Simulation summary

Crystal	Space group	Case	Method	Remark	Result
titanium aluminum carbide (Ti3Al3C5)	#194	-	rev-vdW-DF2	-	density of electronic states g(E) within roughly 0.4 eV on either side of the Fermi level 0.138 states/eV per atom
HfZrTi2Ge4Si4	#21	under uniaxial strain of +0.75% in the [010] direction	PBEsol	-	density of electronic states g(E) within roughly 0.4 eV on either side of the Fermi level 0.357 states/eV per atom; elastic strain energy 0.733 meV/atom; uniaxial stress (tension positive) 2.475 GPa
Pt2HgSe3	P-3m1	-	LDA	-	density of electronic states g(E) within roughly 0.4 eV on either side of the Fermi level 0.174 states/eV per atom
TaNbC	Pm	-	r2SCAN	-	density of electronic states g(E) within roughly 0.4 eV on either side of the Fermi level 0.310 states/eV per atom
Zr2SiGeTe8	#47	-	LAK	-	density of electronic states g(E) within roughly 0.4 eV on either side of the Fermi level 0.549 states/eV per atom
WNb2Mo3Co7	R3m	+0.75% biaxial strain in the (11-20) plane	r2SCAN	-	density of electronic states g(E) within roughly 0.4 eV on either side of the Fermi level 1.019 states/eV per atom; DOS spin polarization near E_F -24.63 %; maximum local spin moment 1.906 Bohr magnetons
W3VS5Se3	P3m1	+3% biaxial strain in the (0001) plane	rev-vdW-DF2	-	density of electronic states g(E) within roughly 0.4 eV on either side of the Fermi level 0.184 states/eV per atom; DOS spin polarization near E_F -23.01 %; maximum local spin moment 0.744 Bohr magnetons; elastic strain energy 24.59 meV/atom; average in-plane normal stress (+ tensile, − compressive) 6.760 GPa
beta-CuSe	-	-	TPSS	-	density of electronic states g(E) within roughly 0.4 eV on either side of the Fermi level 0.347 states/eV per atom
niobium carbide (Nb5C6)	#193	-	PBE	-	density of electronic states g(E) within roughly 0.4 eV on either side of the Fermi level 0.328 states/eV per atom
intermetallic Re2PtGa	#47	-	LDA	-	density of electronic states g(E) within roughly 0.4 eV on either side of the Fermi level 0.815 states/eV per atom
PdSe2	Pa-3	-	SCAN	-	density of electronic states g(E) within roughly 0.4 eV on either side of the Fermi level 0.533 states/eV per atom
nickel boride (Ni3B)	#62	under uniaxial strain of +2.4% in the [010] direction	r2SCAN	-	density of electronic states g(E) within roughly 0.4 eV on either side of the Fermi level 0.830 states/eV per atom; elastic strain energy 3.383 meV/atom; uniaxial stress (tension positive) 4.822 GPa
VAsCl	Amm2	-	vdW-DF	-	density of electronic states g(E) within roughly 0.4 eV on either side of the Fermi level 0.661 states/eV per atom; maximum local spin moment 1.728 Bohr magnetons
Ca3LaGe8	P-4m2	-0.5% biaxial strain in the (100) plane	PBE	-	density of electronic states g(E) within roughly 0.4 eV on either side of the Fermi level 0.332 states/eV per atom; elastic strain energy 0.447 meV/atom; average in-plane normal stress (+ tensile, − compressive) -0.510 GPa
FeNi2O4	Fd-3m	+1% biaxial strain in the (001) plane	PBE	doubtful	density of electronic states g(E) within roughly 0.4 eV on either side of the Fermi level 0.812 states/eV per atom; elastic strain energy 0.421 meV/atom; average in-plane normal stress (+ tensile, − compressive) 0.990 GPa
lithium vanadium oxide (LiV2O4)	#227	+1.5% (001) biaxial strain	r2SCAN	-	density of electronic states g(E) within roughly 0.4 eV on either side of the Fermi level 0.350 states/eV per atom; DOS spin polarization near E_F 95.00 %; maximum local spin moment 1.432 Bohr magnetons; elastic strain energy 2.515 meV/atom; average in-plane normal stress (+ tensile, − compressive) 2.835 GPa